Simulation summary

crystal & symmetry & method & bulk modulus B0 [GPa] \\
\hline
Ni4YBa2O8 & Cmmm, No. 65 & MACE-MPA-0 (machine-learned potential) & 106 \\